DFT results

At the strained cells' stresses (r2SCAN+rVV10) level, orthorhombic NbAu3Te4 (Fmm2, no. 42) shows a longitudinal (P-wave) modulus fed into AMSET of 59 GPa.

At the r2SCAN+rVV10 level, Tl2In10SnGe2Te19 (C2) shows an enthalpy of formation of -0.35 eV per atom.

At the r²SCAN level, trigonal Mg2LuS3 (P-3m1, no. 164) shows an enthalpy of formation of -1.74 eV per atom.

According to r2SCAN+U, MoO(OH) (I4/m) has an elastic shear modulus of 19 GPa and a Young modulus of 51 GPa.

In experiments on AlAs (F-43m), the thermal conductivity is 0.8 W/(cm K) (zincblende). At the HSE level, B3 aluminum arsenide (temperature: 300) shows a HSE06 BTE lattice thermal conductivity κ_L in the best-conducting direction at room temperature of 97.91 W/m·K, a κ_L,avg (300 K, isotopically pure, BTE, HSE06) of 97.91 W/m·K, a τ_4ph⁻¹/τ_tot⁻¹ for heat-carrying phonons at room temperature (HSE06, Boltzmann equation) of 17.1 %, a phonon mean free path at 50% cumulative lattice thermal conductivity at room temperature (BTE, HSE06) of 377.1 nm, an a-axis lattice thermal conductivity at room temperature (BTE, HSE06) of 97.91 W/m·K and a HSE06 phonon thermal conductivity in the b direction at room temperature from Boltzmann transport theory of 97.91 W/m·K.

According to r²SCAN, the (0001) surface of trigonal CuCo (P-3m1, no. 164) has a surface energy γ of 1.62 J/m2.

At the r²SCAN level, Eu2Cu3Ag6In8 (R-3m) shows an enthalpy of formation of -0.22 eV per atom.

According to r2SCAN+rVV10 with the gap of HSE06, with independent particles, PtSnS (Pca21) has a max. principal RI (λ = 1550 nm) of 4.13.